DFT results

compound; space group; system; method; remark; total energy with respect to the Fmm2-ordered phase [meV per atom]
Ag2HgSiSe2Te2; Pm; -; r²SCAN; -; 0.388
Ir2Pd2CoNi3Si4; Fmm2; C2 order; HSE06; doubtful: it includes the strain energy of another functional's geometry; -0.518